Calculated properties

(Sc, Cl) co-doped rutile TiO2 with 1 Sc replacing Ti and 1 Cl replacing O in 8 formula units, lowest-energy config. found, zero-stress cell, s.g. Cm, ideal-rutile axes a ≤ b, monodomain, const. strain, 0 K
functional: r²SCAN+rVV10 with PBEsol's Born charges and ε∞
remark: this method missed its lab check; the cell is polar, so this may be a frozen ferroelectric's response; undoped rutile TiO2 comes out much too soft
smallest principal component of the static permittivity tensor: 28.8
intermediate principal static dielectric constant: 56.4
max. principal static k-value: 179

perovskite SrTiO3 with 1 La for Sr and 1 Al for Ti in 4 formula units, lowest arrangement found, (110) film at +2% biaxial strain, space group P1, pseudocubic axes a ≤ b, single domain at 0 K and fixed strain
functional: r²SCAN+rVV10 with PBEsol's Born charges and ε∞
remark: this method missed its lab check; functionals disagree on how polar it is; for one orientation of the dopants; the cell is polar, so this may be a frozen ferroelectric's response; omits the quantum motion that keeps real SrTiO3 non-polar
smallest principal component of the static permittivity tensor: 98.0
intermediate principal static dielectric constant: 130
max. principal static k-value: 196